Calculated properties

[PBEsol] Ca2Au3Ga (#166): ΔHf = -0.65 eV atom⁻¹
[PBEsol] CaZrWO6 (#149): ΔHf = -2.91 eV atom⁻¹
[mTASK] MnPd4Pt (#12), +3% biaxial strain in the (001) plane, other dimensions held: D(E) averaged from about 0.4 eV below to about 0.4 eV above EF = 0.945 states/eV per atom, maximum site-projected spin moment = 4.428 Bohr magnetons
[GAM] Ba2CuNi3P8 (#115), -1.2% uniaxial strain along [110]: average volume per atom = 17.7 Å^3/atom
[r²SCAN] BaTa4C6 (#123), -1% uniaxial strain along [110]: average volume per atom = 15.1 Å^3/atom
[r²SCAN] Co4CuSe8 (#216), +1% biaxial strain in the (111) plane: D(E) averaged from about 0.4 eV below to about 0.4 eV above EF = 0.516 states/eV per atom, E_strain = 0.984 meV atom⁻¹, average in-plane normal stress (+ tensile, − compressive) = 1.004 GPa
[rMS-RPBEl] VGa2 (#70) (remark: doubtful: it includes the strain energy of another functional's geometry): ΔHf = -0.09 eV atom⁻¹
[r²SCAN] CuAu-I ordered InGaAs2 (P-4m2): average volume per atom = 25.5 Å^3/atom